At the r²SCAN level, the recoil ejection of HfF from the surface of hydroxylated monoclinic HfO2(-111), with 2.3 terminal OH and 2.3 bridging OH per nm², then modified (OH replaced by F: 3.1 per nm²) (kick along the outward normal to the group HfF as a whole with ligands that it shared with its neighbours, which has 6 Hf-O and 1 F-Hf bonds to the surface and whose Hf lies 2.01 Å below the highest atom, 1.31 nm² cell at 0 K) shows a mean Hf–O anchoring bond length, pre-kick of 2.13 angstrom, a F–Hf bond length to the surface before the recoil of 2.07 angstrom, a Hf-F interatomic distance within the group, before the kick of 2.54 angstrom, a net Bader charge on the group before the kick of 1.89 e, an atoms-in-molecules (AIM) charge on the kicked Hf before the impulse of 2.67 e and an average Bader charge on the bonded Hf neighbours prior to recoil of 2.66 e.